Q: What does r²SCAN+rVV10 give for Sr$_{6}$PS$_{4}$ (space group Cmcm, no. 63)?
A: The magnetization M is 0.09 μB/atom.

Q: What does r²SCAN+U give for NiZr$_{4}$(PO$_{4}$)$_{6}$ (space group Pc, no. 7)?
A: The magnetization M is 0.06 μB/atom.

Task: estimate the r2SCAN result for Ti$_{3}$V$_{3}$Sn$_{2}$ (space group Pmm2, no. 25).
Answer: magnetization M 0.00 μB/atom

Q: What does r2SCAN give for Ti$_{3}$Rh$_{2}$Ir (space group P4/mmm, no. 123)?
A: The magnetization M is 0.00 μB/atom.

Task: estimate the r²SCAN+U result for NiB$_{2}$O$_{4}$ (space group I$\bar{4}$2d, no. 122).
Answer: magnetization M 0.19 μB/atom

Task: estimate the r²SCAN+U+rVV10 result for K$_{2}$CrSnBr$_{6}$ (space group P2$_{1}$/c, no. 14).
Answer: magnetization M 0.40 μB/atom

Task: estimate the r²SCAN+U result for Rb$_{3}$KFe$_{2}$O$_{8}$ (space group P$\bar{3}$m1, no. 164).
Answer: magnetization M 0.00 μB/atom

Task: estimate the r2SCAN result for LaY2Zr (space group R3m).
Answer: magnetization M 0.01 μB/atom

Task: estimate the r²SCAN+rVV10 result for TlBaUS4 (space group I4mm).
Answer: magnetization M 0.00 μB/atom

Task: estimate the r2SCAN result for LaMnOSe$_{2}$ (space group C2/m, no. 12).
Answer: magnetization M 0.80 μB/atom

Q: What does r2SCAN give for ordered ScHf$_{0.5}$Zr$_{2.5}$ (space group I4mm, no. 107)?
A: The magnetization M is 0.00 μB/atom.

Q: What does r²SCAN+rVV10 give for Na$_{2}$InPaTe$_{4}$ (space group P2/m, no. 10)?
A: The magnetization M is 0.00 μB/atom.